Calculated properties

Task: estimate the DFT-LDA result for Sc<sub>6</sub>Zn<sub>2</sub>Al<sub>3</sub>In (space group No. 107) (remark: doubtful: it includes the strain energy of another functional's geometry).
Answer: energy of mixing from Sc3ZnAl2 and Sc3ZnIn2 in the P4/mmm structure 6.702 meV/atom